Calculated properties

crystal  symmetry  functional  result
Zr2NiAl2  C2/c  r²SCAN  magnitude of the Ni quadrupole coupling constant 12.6 MHz; highest zero-field quadrupole resonance frequency of the Ni nuclei 6.29 MHz; EFG Vzz (Al) -1.51 ×10²¹ V/m²; quadrupole asymmetry parameter for aluminum 0.69; magnitude of the Al quadrupole coupling constant 5.36 MHz; highest zero-field quadrupole resonance frequency of the Al nuclei 1.49 MHz
CeMnAl2  Cmcm  r²SCAN  magnitude of the Al quadrupole coupling constant 3.56 MHz; highest zero-field quadrupole resonance frequency of the Al nuclei 1.06 MHz
TiRuF6  R-3  r2SCAN+U  magnitude of the Ru quadrupole coupling constant 13.2 MHz; highest zero-field quadrupole resonance frequency of the Ru nuclei 3.96 MHz; EFG Vzz (F) 11.2 ×10²¹ V/m²; quadrupole asymmetry parameter for fluorine 0.16
HgNiO2  R-3m  r2SCAN+U  magnitude of the O quadrupole coupling constant 7.55 MHz; highest zero-field quadrupole resonance frequency of the O nuclei 2.26 MHz